Computed values

crystal	symmetry	system	functional	remark	isotropic ¹⁷⁵Lu hyperfine coupling a [MHz]	anisotropic ¹⁷⁵Lu hyperfine constant b (A∥ = a + 2b) [MHz]
monoclinic HfO2	P21/c	W_Hf–Lu_Hf pair, charge -1, spin 1, about C1 symmetry, nucleus: Lu with 7 O at 2.15 to 2.35 Å, part of the defect, 3.3 Å from the atom with the most spin	DD-PBE0 on HSE06 geometries	the isotropic part lacks core polarization	11.7	0.61